| Formula | Space group | Method | Remark | E_f [eV per atom] |
|---|---|---|---|---|
| Cd2HgSnS4 | Pmm2 | PBEsol | - | -0.39 |
| CdMg4SSe4 | Imm2 | PBEsol | - | -1.12 |
| Al7P4As3 | R3m | r2SCAN | - | -0.69 |
| Hf2PtTe6 | P-3m1 | LDA | doubtful: it includes the strain energy of another functional's geometry | -0.63 |
| CdZn3TeSe3 | Pm | rSCAN | doubtful: it includes the strain energy of another functional's geometry | -0.73 |
| LiInS2 | P-3m1 | WC | - | -0.99 |
| Ca2Cd2SiGe | Imma | AM05 | doubtful: it includes the strain energy of another functional's geometry | -0.40 |
| Ti2VMo2 | R-3m | MACE-MPA-0 (machine-learned potential) | - | -0.07 |